| formula | symmetry | functional | lowest zone-center optical phonon frequency (negative if imaginary) [cm-1] |
|---|---|---|---|
| TiMoN | I4₁md | SevenNet-l3i5 (machine-learned potential) | 119.0 |